{"formula": "amorphous hydrogenated silicon carbide (a-SiC:H) containing 42 at.% hydrogen (Si40C44H60 model)", "case": "reaction Si-CH3 + H2S → Si-SH + CH4 of one molecule with one Si-CH3 bond, at one 1.87 Å bond picked for a low transition state, with the attacked Si bonded to 1 H and 3 C, and the leaving C to 3 H and 1 Si at angles of 107°, 112° and 114° to the bond", "xc": "transition-state theory on r2SCAN+rVV10", "remark": "not checked against measurements; the glass is a bond-switching model; no tunnelling or back reaction", "common logarithm of the preexponential factor A in s⁻¹ (T = 25 °C, zero-point contribution included)": 13.8, "log₁₀ k (k in s⁻¹, from the reactant complex, 400 °C)": -0.6, "log10 of the number of reactions per bond per second at 400 °C when equilibrated with the gas at 1 bar": -8.5, "common logarithm of the preexponential factor A in s⁻¹ (T = 400 °C, zero-point contribution included)": 13.8, "log₁₀ k (k in s⁻¹, from the reactant complex, 900 °C)": 5.6, "log10 of the number of reactions per bond per second at 900 °C when equilibrated with the gas at 1 bar": -2.1}
{"formula": "gaseous SnH2Cl2", "case": "name: dichlorodihydridotin", "xc": "G0W0@ωB97X-D3(BJ)//ωB97X-D3(BJ)", "remark": "not checked against measurements", "binding energy of occupied level 2 counted down from the HOMO, degenerate levels counted once [eV]": 11.9, "binding energy of occupied level 3 counted down from the HOMO, degenerate levels counted once [eV]": 12.0, "binding energy of occupied level 4 counted down from the HOMO, degenerate levels counted once [eV]": 13.4, "binding energy of occupied level 5 counted down from the HOMO, degenerate levels counted once [eV]": 13.4, "binding energy of occupied level 6 counted down from the HOMO, degenerate levels counted once [eV]": 13.7, "binding energy of occupied level 7 counted down from the HOMO, degenerate levels counted once [eV]": 17.7}
{"formula": "interstitially incorporated Ga in amorphous Cu50Zr50", "case": "relaxed from the largest voids, mean over sites", "xc": "PBEsol on r2SCAN geometries", "remark": "not checked against measurements; a learned potential made the glass; other atoms move most in some hops", "saddle-point solution energy of the lowest-barrier hop vs. bulk Ga [eV]": 0.19}
{"formula": "wurtzite AlN", "case": "germanium–beryllium defect pair (Ge_{Al}–Be_{Al}), charge 0", "xc": "DFT (r2SCAN)", "Bader partial charge q on one nitrogen atom lying 1.1 Å from the defect center [e]": -2.10, "Bader partial charge q on one nitrogen atom lying 2.1 Å from the defect center [e]": -2.14, "N Bader charge averaged over 2 atoms located 2.4 Å from the center of the defect [e]": -2.41, "Al Bader charge averaged over 2 atoms located 2.7 Å from the center of the defect [e]": 2.41, "N Bader charge averaged over 2 atoms located 3.0 Å from the center of the defect [e]": -2.15, "Bader partial charge q on one nitrogen atom lying 3.2 Å from the defect center [e]": -2.41}
{"formula": "bixbyite In2O3", "sg": "Ia-3", "case": "nitrogen–aluminum defect pair (N_{O}–Al_{In}), charge +2, spin 1/2, on the In site with 6 O at a mean 2.19 Å, about C1 symmetry, nucleus: In with 5 O at 2.16 to 2.19 Å and 1 N at 2.53 Å, 2.53 Å from the atom with the most spin", "xc": "DD-PBE0 on HSE06 geometries", "indium-115 quadrupole coupling constant eQV_zz/h [MHz]": 156, "∫(ρ↑ − ρ↓) dV over the atom's Voronoi cell [electrons]": -0.003}
{"formula": "amorphous W2N with one W atom replaced by Al", "case": "mean over sites", "xc": "RPBE on r2SCAN geometries", "remark": "not checked against measurements; a learned potential made the glass; sites were chosen for an easy hop of the host's atom", "energy gained on bringing a W vacancy from far away to a neighbouring site [eV]": -0.02}
{"formula": "sphalerite-type GaN with Mg and W occupying 25% and 8.33% of the cation sublattice, respectively", "case": "stress-free, one quasi-random Ga32Mg12W4N48 cell", "xc": "DFT-LDA", "remark": "not checked against measurements", "a-axis lattice constant [Å]": 4.533}
{"formula": "tetragonal SrTiO3(001) with a SrO top layer, initially bare, after 0.8 HBr per nm² are adsorbed", "case": "1.21 nm² cell", "xc": "rev-vdW-DF2//r2SCAN+rVV10", "ΔV_vac relative to the unmodified surface, referenced to the bulk-like potential in the slab interior [eV]": 1.19}
{"formula": "rhombohedral BaTiO3", "case": "substitutional vanadium on the titanium site", "xc": "r2SCAN with HSE06 band edges", "remark": "such peaks were too low in GaN; this method missed its lab check on levels", "PL peak position for radiative hole capture by the 0 charge state [eV]": 1.46}
{"formula": "corundum (Al2O3)", "case": "nitrogen–carbon defect pair (N_{O}–C_{O}), charge +2, C1 symmetry", "xc": "PBEsol at r2SCAN's lattice", "carbon–nitrogen bond distance in the defect center [Å]": 1.409}
{"formula": "HfZrO4", "sg": "Pc", "case": "W on Hf's site next to a vacancy of O, polar orthorhombic phase, Hf and Zr in alternate (001) planes, charge -1, spin 1/2, on the O site with 1 Hf and 2 Zr at a mean 2.11 Å, about C1 symmetry, nucleus: Zr with 6 O at 2.02 to 2.27 Å, 3.1 Å from the atom with the most spin", "xc": "hybrid DFT (HSE06)", "remark": "hardly checked against measurements for such a metal; this charge is never the stable one; the ground state is unsure; the isotropic part is numerically unsure by about 3 MHz; the isotropic part lacks core polarization", "smallest-magnitude principal value of the ⁹¹Zr hyperfine tensor [MHz]": 0.40, "⁹¹Zr hyperfine interaction tensor eigenvalue of second-largest magnitude [MHz]": 4.21, "⁹¹Zr principal hyperfine coupling constant of largest magnitude [MHz]": 7.26}
{"formula": "zinc-blende CdTe", "sg": "F-43m", "case": "Zn on Cd's site, charge 0, atom: Te with 1 Zn at 2.68 Å and 3 Cd at 2.85 Å, 2.7 Å from the defect", "xc": "HSE06 ΔSCF on r2SCAN geometries", "remark": "such values missed their lab check, which had only other elements", "E_B(Te 3d) − E_B(Te 3d, perfect crystal) [eV]": 0.05}